First-principles data

## Bi₂MgI₂ in R3̄m
r2SCAN+rVV10 results
ΔE_f: -0.68 eV per atom

## CsNaTe in Pnma
r2SCAN+rVV10 results
ΔE_f: -1.23 eV per atom

## NaZr2N3 in C2/m
DFT (r2SCAN) results
ΔE_f: -1.55 eV per atom

## CsCuC2 in P42/mmc
r2SCAN+rVV10 results
ΔE_f: 0.25 eV per atom